DFT results

formula	space group	system	method	result	lab value
bismuth manganese trioxide	R3m	-	LDA+U	density of electronic states g(E) within roughly 0.2 eV on either side of the Fermi level 0.120 states/eV per atom; spin polarization ratio near the Fermi energy 100 %; maximum site-projected spin moment 3.896 Bohr magnetons	BiMnO3 (monoclinic perovskite, C2): ordered moment 3.2 μB (for Mn, 20 K, neutron powder diffraction)
AuCu3InBi	P-6m2	-	DFT (r2SCAN)	density of electronic states g(E) within roughly 0.2 eV on either side of the Fermi level 0.280 states/eV per atom	-
CsCl-type MgPd	Pm-3m	-	SCAN	density of electronic states g(E) within roughly 0.2 eV on either side of the Fermi level 0.434 states/eV per atom	-
Ti3Al5	Pmmm	+1% biaxial strain in the (010) plane	DFT (PBE)	density of electronic states g(E) within roughly 0.2 eV on either side of the Fermi level 0.602 states/eV per atom	-